First-principles data

BLYP gives BaIrZnIn (R3m) an E_f of -0.4 eV/atom.
r2SCAN gives Cu2TiSe3 (C2/m, monoclinic) (same cell size and shape as Cu2HfSe3) a calculated direct gap Eg,dir of 0.535 eV.
Measurements on unstrained CdS (greenockite, hexagonal, P63mc) find a density of 4.82 g/cm³. HSE06 predicts that CdS (R3m, rhombohedral) ((0001) plane strained biaxially by +1.5%) has a unit cell dimension a of 4.230 Å, a lattice parameter c of 50.17 Å, a density ρ of 4.628 g cm⁻³, an average nearest-neighbor distance of 2.561 Å, a shortest S–neighbor distance in the first coordination shell of 2.560 Å and a first-shell S bond distance (max.) of 2.567 Å.
PBEsol predicts that Al4NP2As (P-4m2) (remark: doubtful) has a relative permittivity εr (electronic contribution, averaged over directions) of 9.366 and an isotropically averaged refractive index n(λ → ∞) of 3.061.
BLYP predicts that Mg3ZnSn2O8 (R-3m, rhombohedral) (remark: doubtful: it includes the strain energy of another functional's geometry) has an E_f of -2.1 eV/atom.
vdW-DF predicts that YAu5 (P4/mmm) has an E_f of -0.4 eV/atom.
WC gives RbKCa2P2 (P4mm, tetragonal) a reciprocal of the direction-averaged inverse hole effective mass of 0.930 m₀.
LDA (VWN) predicts that ScLaAl2Si2 (P-3m1, trigonal) has a density of states within about 0.2 eV of the Fermi energy of 0.336 states/eV per atom.
LDA gives HgMg3Se4 (Amm2) (remark: doubtful) a relative permittivity εr (electronic contribution, averaged over directions) of 6.311 and an isotropically averaged refractive index n(λ → ∞) of 2.512.
HSE06 gives Ag3PdNi (P2/m, monoclinic) a density of states within about 0.4 eV of the Fermi energy of 0.253 states/eV per atom and a largest atomic spin magnetic moment of 1.037 Bohr magnetons.
r2SCAN gives In2GaAl2Sb5 (I-4m2, tetragonal) a V/N of 32 Å3/atom.
HSE06+BSE predicts that SrAl2TiO6 (R-3, rhombohedral) (same cell size and shape as BaAl2TiO6) has a lowest direct exciton binding energy of 1.538 eV, a lowest bright exciton energy of 3.717 eV and a real part of the complex refractive index at 589 nm with excitonic effects of 1.943.
PBEsol gives CsLiSO4 (F-43m, cubic) an E_f of -2.0 eV/atom.
LDA gives ZrS (P-62m, hexagonal) an E_f of -1.6 eV/atom.
PET-MAD-S 1.6 (machine-learned potential) gives PdAu (C2/m, monoclinic) (remark: without LO-TO splitting) a highest-frequency Γ mode without LO–TO splitting of 180 1/cm.
HSE06 predicts that Sn7Ge6Pb2Si (Pm, monoclinic) has an E_f of 0.1 eV/atom.